Simulation summary

LDA run on polar orthorhombic (Pca21) Hf0.5Zr0.5O2 with La on 6.25% of the cation sites and H on 3.12% of the anion sites, stress-free, one quasi-random Hf15Zr15La2O62H2 cell, uniform polarization reversal with oxygen crossing the cation planes, through Pbcm (remark: not checked against measurements) finished: switching barrier = 140.7 meV per formula unit, energy of the reversed state relative to the start, with the dopants left in place = 1.0 meV per formula unit, spontaneous polarization (half the charge switched along c) = 65.5 μC/cm²
r2SCAN+rVV10 run on 1L-SnS (SnS-type), at -2% strain along the zigzag axis with the other axis held, in a form that is relaxed from a start with the two planes slid opposite ways, and the metals close together between the chalcogens, on the polar form's lattice (remark: not checked against measurements) finished: energy relative to the polar form = 401.71 meV per 4-atom cell
HSE06 ΔSCF on r2SCAN+rVV10 geometries run on Si(100)-(2×1) with two Cl atoms per dimer, one at each end, surface Si atom (bonded to 3 Si, and to C of the adsorbate; 1.9 Å below the adsorbate-free surface's top heavy atom) beside reacted C2H2 (turned into C2H2Cl (with Cl from the slab, on Si)), coverage 0.85 per nm² (remark: other products may be lower) finished: core-level Si 2p3/2 binding energy (from the vacuum level of the adsorbate-free surface, calibrated to one measured line) = 105.26 eV, core-level Si 2p3/2 binding-energy shift (relative to the substrate's own line) = 0.19 eV
harmonic transition-state theory on rev-vdW-DF2 run on the reaction COH* → OH* + C* on Al-terminated D023-ZrAl3(110) (remark: this method missed its lab check on barriers) finished: log10 of the backward rate constant in s⁻¹ (300 °C, per site at unit coverages) = -4.9
PBEsol run on Ge/Ce co-substituted Pca2₁ Hf0.5Zr0.5O2 (Ge on 6.25% of cation sites, Ce on 6.25% of cation sites), stress-free, one quasi-random Hf14Zr14Ge2Ce2O64 cell (remark: not checked against measurements; uncertain, as one strain is very soft) finished: Hill bulk modulus = 190 GPa, Hill shear modulus = 87 GPa
HSE06 on r2SCAN geometries run on amorphous oxide of In and Zn in the atomic ratio 1:5, O atom (bonded to 1 In and 2 Zn; to 1 In and 3 Zn without the defect; 1.73 Å from the defect) at interstitial H (charge +1; as a hydroxyl; nearest metals Zn at 2.2 Å, Zn at 2.4 Å, Zn at 2.6 Å, Zn at 2.7 Å and In at 2.8 Å) (remark: such values missed their lab check; a learned potential made the glass) finished: quadrupole coupling C_Q of ¹⁷O = 3.54 MHz
ωB97M-V//ωB97X-D3(BJ) run on reactant complex of the gas-phase ligand exchange CoCl2 + SiH3N(CH3)2 → Co(N(CH3)2)Cl + SiH3Cl, quartet (remark: not checked against measurements) finished: enthalpy at 298 K relative to the separated reactants = -114.1 kJ/mol
r2SCAN on HSE06 geometries run on 3C-SiC (F-43m), C on Si's site next to O on C's site, 3C polytype, charge +1, spin 1/2, about C3v symmetry, nucleus: Si with 4 C at 1.87 to 1.92 Å, 2.67 Å from the atom with the most spin, mean of 3 alike finished: net spin on the atom (in its Voronoi cell) = 0.029 electrons
PBEsol on HSE06 geometries run on non-crystalline HfO2 layer over a non-crystalline SiO2 underlayer, interstitial H (charge -1; 1.8 Å into the amorphous SiO2 from the interface; nearest its centre are H at 0.0 Å, Hf at 1.8 Å and O at 2.6 Å) in a stack (remark: atoms' shifts narrowly missed their lab check; one small model of the interface) finished: initial-state Hf 4f binding-energy shift caused by the defect (one atom 1.8 Å from the defect's centre) = -0.83 eV, initial-state O 1s binding-energy shift caused by the defect (one atom 2.6 Å from the defect's centre, the 3rd highest in value of 3 sorts there) = -0.66 eV, initial-state O 1s binding-energy shift caused by the defect (mean over 2 atoms 2.6 Å from the defect's centre, the 2nd highest in value of 3 sorts there) = -0.28 eV, initial-state O 1s binding-energy shift caused by the defect (one atom 2.6 Å from the defect's centre, the highest in value of 3 sorts there) = -0.09 eV, initial-state Si 2p binding-energy shift caused by the defect (one atom 2.8 Å from the defect's centre) = -0.11 eV, initial-state O 1s binding-energy shift caused by the defect (one atom 3.1 Å from the defect's centre) = -0.34 eV
LAK on r2SCAN geometries run on amorphous In-Ga-Zn oxide (In:Ga:Zn = 2:1:3), O atom (bonded to 1 In and 2 Ga; 2.82 Å from the defect) at an O vacancy (charge +2; the missing O was bonded to 1 Ga and 3 Zn; nearest metals Zn at 2.3 Å, Zn at 2.4 Å, Zn at 2.6 Å, Ga at 3.0 Å and Zn at 3.4 Å) (remark: such values missed their lab check; a learned potential made the glass) finished: quadrupole coupling C_Q of ¹⁷O = 4.67 MHz
rev-vdW-DF2//r2SCAN+rVV10 run on α-Al2O3(1-102) (initially bare) at a coverage of 8.2 HF/nm², 1.22 nm² cell finished: shift of the vacuum level from the unmodified surface (against the potential deep in the slab) = 2.35 eV
r2SCAN with half a core hole run on InGaZnO4 quenched into the amorphous state at 270 K ps⁻¹, O atom (neighbours Ga at 1.85 Å (which has 4 O), Ga at 1.85 Å (4 O), In at 2.26 Å (5 O); 2.37 Å from the defect) at an O vacancy (charge +2; the missing O was bonded to 2 Ga and 1 Zn; nearest metals Ga at 2.1 Å, Ga at 2.7 Å, Zn at 2.7 Å, Ga at 3.4 Å and Zn at 3.9 Å), 1 eV broadening, energy scale calibrated to ZnO's measured peak (remark: not checked against measurements; a learned potential made the glass) finished: peak cross-section of the O K-edge absorption (1st of 3 peaks) = 1.19 Mb, peak cross-section of the O K-edge absorption (2nd of 3 peaks) = 0.75 Mb, peak cross-section of the O K-edge absorption (3rd of 3 peaks) = 0.50 Mb
PBE0-D3(BJ)//ωB97X-D3(BJ) run on gas-phase dissociation SbCl3(PMe3) → SbCl2(PMe3) + Cl (remark: not checked against measurements) finished: bond dissociation energy at 0 K = 3.34 eV
HSE06 run on N on Si's site with added H near the interface of nitrided SiO2 on Si(001), 2.6 Å into the Si from interface 1 (remark: one site in one model; the passivant doesn't stay bonded at the defect; includes a wider rearrangement of the stack; this method missed its lab check) finished: transition level above valence band of Si (+1/0) = 0.39 eV, transition level above valence band of Si (0/-1) = 0.95 eV
r2SCAN-D4//ωB97X-D3(BJ) run on reactant complex of the gas-phase oxidative addition MoHCp(CO)2 + H2O → MoH2Cp(OH)(CO)2, singlet (remark: not checked against measurements) finished: enthalpy at 298 K relative to the separated reactants = -86.2 kJ/mol
HSE06 ΔSCF on r2SCAN+rVV10 geometries run on fluorinated ZnO(10-10) surface of wurtzite, 11.9 F per nm², F atom (bonded to 2 Zn of the surface) of reacted MoF6 (split into F5MoO (with O from the slab, on Zn) and F (on Zn)), coverage 0.75 per nm² (remark: not checked against measurements; the surface is metastable, as it has a lower form; other products may be lower) finished: core-level F 1s binding-energy shift (relative to F bonded to Mo in gaseous MoF6) = -1.26 eV
r2SCAN molecular dynamics run on AlN(0001) with θ(F) = 3/4 ML, 1 ML being one per top Al, recoil ejection of AlF from the surface, kick along the outward normal to the group AlF as a whole with ligands that it shared with its neighbours, which has 3 Al-N, 1 Al-F and 1 F-Al bonds to the surface and whose Al lies 1.69 Å below the highest atom, 1.00 nm² cell at 0 K, one trajectory after a recoil of 13.12 eV finished: gain in potential energy (at 114.04 fs) = 9.92 eV, gain in potential energy (at 145.39 fs) = 10.00 eV
harmonic transition-state theory on rev-vdW-DF2 run on reaction Pt(CH3)3(Cp)* → Pt(CH3)3* + (Cp)* on Si-terminated PtSi(011) (axes b < a < c) precovered with 3.8 CH3 per nm², 1.58 nm² cell (remark: this method missed its lab check on clean surfaces' barriers; the barrier may be too high, as the path starts above the reactants' lowest state; the saddle has no imaginary mode on a rigid slab; may be too fast, as any rise to the separated fragments isn't counted; further bonds break past the saddle) finished: log10 of the forward rate constant in s⁻¹ (200 °C) = 1.0, log10 of the forward rate constant in s⁻¹ (300 °C) = 3.1, log10 of the forward rate constant in s⁻¹ (400 °C) = 4.6, log10 of the reaction probability per collision from the gas (300 °C, if the layer doesn't block it) = -3.3
r2SCAN run on cubic BAs (F-43m, No. 216), O substituting for As at the B core of a 90° Shockley partial, Burgers vector 1/6⟨112⟩, line along ⟨110⟩, glide plane (111), core structure: glide set, with the double-period reconstruction, one defect per 13.5 Å of line finished: distance from O to its nearest atom (at the core, charge +1) = 1.41 Å, Löwdin charge of O (at the core, charge +1) = -0.42 e, distance of its best site from the core's centre (charge +1) = 1.2 Å, excess Voronoi volume of its best site in the clean core (charge +1) = 5.0 %
r2SCAN+rVV10 run on hydroxylated (0001) surface of hexagonal La2O3 with 10.0 OH groups per nm², N atom (in C12H29N3Ta; bonded to 2 C and Ta; one of 2 alike) of the adsorbed product of the step O-H* + Ta(NtBu)(NEt2)3 → O-Ta(NtBu)(NEt2)2* + HNEt2, coverage 0.83 per nm² (remark: one of several forms of this termination; the surface is metastable, as it has a lower form; the product may have lower forms) finished: shortest bond length N-C = 1.45 Å, longest bond length N-C = 1.46 Å, bond length N-Ta = 2.04 Å, height above the adsorbate-free surface's top heavy atom = 2.6 Å
r2SCAN+rVV10 run on antipolar orthorhombic (Pbca) HfO2 with Sc on 6.25% of the cation sites and compensating vacancies on 1.56% of the O sites, clamped to the polar phase's (111) plane at 0% biaxial strain, in its own lowest orientation, one quasi-random Hf30Sc2O63 cell (remark: not checked against measurements) finished: shortest edge of the pseudocubic cell = 5.004 Å, middle edge of the pseudocubic cell = 5.055 Å, longest edge of the pseudocubic cell = 5.227 Å
PBEsol run on (101)-oriented alpha-cristobalite SiO2 with 4.9 Q3 Si-OH surface sites per nm², band of the Ge-O stretch of OH bonded to Ge (one mode per cell) at the reacting site before the step Ge-O-H* + Hf(NMe2)4 → Ge-O-Hf(NMe2)3* + HNMe2 (earlier: GeCl4 binds at O-H and loses Cl as HCl, then H2O replaces the grafted group's Cl with OH, releasing HCl (three times)), 1.6 nm² cell finished: mean length of the stretching bonds = 1.764 Å
HSE06 on r2SCAN geometries run on amorphous oxide of In and Ga in the atomic ratio 1:5, O atom (bonded to 1 In and 2 Ga; 3.61 Å from the defect) at an O vacancy (charge 0; the missing O was bonded to 3 Ga; nearest metals Ga at 1.9 Å, Ga at 2.2 Å, Ga at 2.4 Å, Ga at 2.6 Å and Ga at 3.9 Å) (remark: such values missed their lab check; a learned potential made the glass) finished: quadrupole coupling C_Q of ¹⁷O = 4.66 MHz
r2SCAN with semicore states run on amorphous oxide of In and Zn in the atomic ratio 1:2, O atom (bonded to 1 In and 3 Zn at 1.92 to 2.10 Å), defect-free, quenched sample 4 (remark: such values missed their lab check; a learned potential made the glass) finished: quadrupole coupling C_Q of ¹⁷O = 2.23 MHz
r2SCAN molecular dynamics run on AlF3, primary Al recoil, α-AlF3 structure, bonded to 6 F, 176-atom cell at 0 K, kicked about 3° off [11-20], 38° from pointing at a bonded neighbour, on a line that passes 0.2 Å from the Al atom 4.8 Å ahead finished: farthest excursion of the struck atom (after a recoil of 35.7 eV) = 2.56 Å, farthest excursion of the struck atom (after a recoil of 42.8 eV) = 2.76 Å, farthest excursion of the struck atom (after a recoil of 51.4 eV) = 2.99 Å, farthest excursion of the struck atom (after a recoil of 56.3 eV) = 3.11 Å, farthest excursion of the struck atom (after a recoil of 61.6 eV) = 3.23 Å
ωB97M-V//r2SCAN+rVV10 run on β-ZrF4(100) with one added ZrF4 unit, reaction Zr(OiPr)* + F* + iPrOH(g) → Zr(OiPr)2* + HF(g) at the added Zr atom (originally bonded to 6 F), 1.54 nm² cell (remark: not checked against measurements; a state may be metastable) finished: reaction energy of the ligand's uptake = 0.06 eV
a mean-field microkinetic model on r2SCAN+rVV10//rev-vdW-DF2 (worse than guessing on published processes) run on thermal ALD of Co on Co(0001) using CoCl2 and SiH4, doses: 10 Pa for 2 s then 100 Pa for 10 s, with 5 s purges (remark: this model missed its lab check; growth may be false or begin too cold, as the functionals may put it too far downhill; some by-products' volatility is assumed; no growth of Co, with solid Si favoured) finished: net Co growth per cycle (100 °C) = 0.00 atoms/nm²
r2SCAN+rVV10//rev-vdW-DF2 run on H-transfer step from adsorbed CCHCHCHCC to the Ir(100) surface, CCHCHCHCC* → CCCHCHCC* + H* (remark: the same calculation in rev-vdW-DF2 missed its lab check) finished: activation barrier from the adsorbed reactant = 0.42 eV
r2SCAN run on β-Si3N4 (P6_3/m, No. 176), Al-H pair (Al_Si–H_i), net spin 1 μB at charge -1 and 0 μB at charge -2 (remark: one charge is never the lowest (negative U); it has rearranged away from the named sites; the pair isn't bound at some charges; such values missed their lab check) finished: relaxation energy (charge -1, from the geometry of charge -2) = 1.89 eV, relaxation energy (charge -2, from the geometry of charge -1) = 1.69 eV
r2SCAN run on one F atom replacing one O atom in amorphous In-Ga-Zn oxide (In:Ga:Zn atomic ratio 2:3:1), at an O site originally bonded to Ga at 1.88 Å, Ga at 2.02 Å, Zn at 2.12 Å, In at 2.22 Å (remark: a learned potential made the glass; not checked against measurements; one site in one model; includes a lasting rearrangement of the glass) finished: Fermi level, counted upwards from the conduction band minimum, at which the ion takes two electrons and parts into a neutral O vacancy and a distant ion (charge +1) = 0.99 eV
r2SCAN+rVV10 run on monolayer MoS2, with one top S in 16 missing, reaction TiCl4 → TiCl3* + Cl* (dissociative adsorption), 1.40 nm² cell (remark: the saddle may be that of another motion) finished: Ti-S distance at the transition state (a bond that the reaction forms) = 2.70 Å, Cl-Mo distance at the transition state (a bond that the reaction forms) = 2.62 Å, Ti-Cl distance at the transition state (a bond that the reaction breaks) = 2.43 Å, lower bound on the transition state's imaginary frequency = 16 cm-1
HSE06 run on rhombohedral BaTiO3 (R3m), Ru on Ti's site (remark: a charge may not be stable) finished: highest stable charge = 4 e